First-principles data

an adlayer of atomic Ni on Ni/Si-terminated NiSi(010) (axes b < a < c) (1.16 nm² cell) was studied in r²SCAN+rVV10//rev-vdW-DF2 (remark: not checked against measurements; the surface itself rearranges; may be far too high, as forms that rebuild the surface were set aside), where its average formation energy per adsorbate at a coverage of 17.3 nm⁻², relative to bulk Ni equals 0.03 eV. Within harmonic transition-state theory on RPBE//rev-vdW-DF2, the reaction Si2H6* → 2 SiH3* on Ru/Si-terminated CsCl-type RuSi(110) precovered with 3.1 PF3 per nm² (0.97 nm² cell) (remark: the barrier may be too low, as DFT didn't follow the whole path) is found to have a log10 of the reverse rate coefficient in s⁻¹ per surface site at 300 °C, for unit coverages of the reacting species of -0.5 and a log₁₀ of the reaction probability per gas-surface collision at 300 °C, without blocking by the layer of -8.7. Within HSE06 ΔSCF, an O atom (bonded to 2 Si at 1.61 Å with an angle of 146°; 2.5 Å into the amorphous SiO2 from the Si0.5Ge0.5/SiO2 interface at the channel's upper face) in a stack of HfO2/SiO2 on Si0.5Ge0.5(001) pseudomorphically strained to Si (remark: atoms' shifts narrowly missed their lab check; one small model of the interface; the alloy is an ordered stand-in) is found to have an O 1s binding energy shift with respect to the average peak position within the amorphous SiO2 on the upper surface of the channel of -0.04 eV. Within transition-state theory on RPBE//r²SCAN+rVV10, the reaction Bi (adatom) + As (top layer) → Bi (top layer) + As (adatom) (an adatom's exchange into the top layer) on bare InAs(110) surface (1.57 nm² cell) (remark: not checked against measurements) is found to have a log10 of the rate constant in s⁻¹ at 400 °C of 7.1, a log10 of the rate constant in s⁻¹ at 550 °C of 8.1 and a log10 of the rate constant in s⁻¹ at 700 °C of 8.8.